[DD-PBE0 on HSE06 geometries] monoclinic hafnium oxide, zirconium-on-hafnium substitution complexed with a strontium-on-hafnium substitution, charge -1, spin 1/2, about C1 symmetry, nucleus: Hf with 7 O at 2.02 to 2.42 Å, 2.03 Å from the atom with the most spin (remark: the isotropic part lacks core polarization): A_iso(¹⁷⁷Hf) = -23.5 MHz, axial part (A∥ − A_iso)/2 of the ¹⁷⁷Hf hyperfine tensor = -0.88 MHz